Computed values

- perovskite-type BaTiO3 in which strontium replaces 1 of the barium atoms and hafnium replaces 1 of the titanium atoms in 8 formula units, a single unstressed quasi-random cell: r2SCAN+rVV10 (remark: not checked against measurements) energy measured from the phase-separated perovskites 0.875 BaTiO3 + 0.125 SrHfO3 -6.5 meV per formula unit